Simulation summary

With harmonic transition-state theory on r2SCAN+rVV10//rev-vdW-DF2, we obtain for the reaction Mo((CH3)3CN)2(N(CH3)2)2* → Mo((CH3)3CN)(N(CH3)2)2* + (CH3)3CN* on Mo(110) precovered with 9.1 O per nm² (1.75 nm² cell) (remark: the same calculation in rev-vdW-DF2 missed its lab check on clean surfaces' barriers; the layer rearranges into a higher form than its reference, and a lower one may exist) a log₁₀ of the forward rate constant k_f (s⁻¹) at 200 °C of 9.3, a log₁₀ of the forward rate constant k_f (s⁻¹) at 300 °C of 10.0 and a log₁₀ of the forward rate constant k_f (s⁻¹) at 400 °C of 10.5. Calculations on the surface reaction CH3C(C)C(C)CH2(ads) + O(ads) → CH2C(C)C(C)CH2(ads) + OH(ads) on Ru(0001) with harmonic transition-state theory on rev-vdW-DF2 (remark: this method missed its lab check on barriers) yield a log10 of the forward reaction rate per site in s⁻¹ at unit coverages and 200 °C of -3.2, a log10 of the forward reaction rate per site in s⁻¹ at unit coverages and 300 °C of -0.4, a log10 of the forward reaction rate per site in s⁻¹ at unit coverages and 400 °C of 1.5 and a log10 of the backward rate constant in site⁻¹ s⁻¹ at 300 °C and unit coverages of 5.6.